CoSi (cobalt monosilicide) (P2<sub>1</sub>3, no. 198), interstitial iodine, preferred site: substitutional I_Si with a Si_Co antisite and an off-lattice Co, nearest neighbours of I: 6 Co, 7 Si | r²SCAN | smallest ħω of the three localized I modes in a rigid host lattice: 22 meV | energy quantum of the second-highest of the three localised iodine vibrations with the host held fixed: 23 meV | energy of the highest of the three local vibrational modes of I in a frozen host lattice: 24 meV